According to PBEsol, Ti2CaBaO6 [#225] (biaxially strained by -1.2% in the (001) plane) has an electron effective mass m* of 0.53 m_e.

At the r2SCAN level, TiHfPb2O6 [#38] (remark: doubtful) shows an electron effective mass m* of 1.18 m_e.

According to r²SCAN+rVV10, Ge4SSe3 [#25] has an electron effective mass m* of 0.24 m_e.

According to PBEsol+U, MgWO4 (magnesium tungstate) [#63] (remark: doubtful) has an electron effective mass m* of 4.50 m_e.

At the LAK level, Ge2ZrSnO6 [R3m] (-1% biaxial strain in the (10-10) plane) shows an electron effective mass m* of 0.70 m_e.

According to PBE, In4Te3S [#65] (+1.6% (001) biaxial strain, out-of-plane dimension fixed) (remark: doubtful: the gap is so narrow that the bands may be inverted) has an electron effective mass m* of 0.37 m_e.

According to optB88-vdW, HfPtS4 [P2/m] (+3% uniaxial strain along [100], other dimensions held) has an electron effective mass m* of 0.44 m_e.

According to PBEsol, ZnMgSe2 [#166] (-1% axial strain in the [0001] direction) (remark: doubtful: the gap is so narrow that the bands may be inverted) has an electron effective mass m* of 0.21 m_e.

According to PBE, Zr3SiO8 [C2/m] has an electron effective mass m* of 0.71 m_e.

According to AM05, Rb12IClBr10 [C2/m] (at 1.5 GPa) has an electron effective mass m* of 0.32 m_e.

According to PBE, Al3YLa2O9 [#65] (biaxially strained by +2.4% in the (001) plane) has an electron effective mass m* of 0.52 m_e.

At the r²SCAN+D3(BJ) level, RbMg2AsSe [I-4m2] shows an electron effective mass m* of 0.18 m_e.